Calculated properties

| crystal | system | theory | remark | formation energy (against H2(g)) [eV] |
|---|---|---|---|---|
| H* on Ir(111) with 5.0 pre-adsorbed CH3C* per nm² | slab cell with a surface area of 1.61 nm² | RPBE//rev-vdW-DF2 | the same calculation in rev-vdW-DF2 missed its lab check on clean surfaces | -0.27 |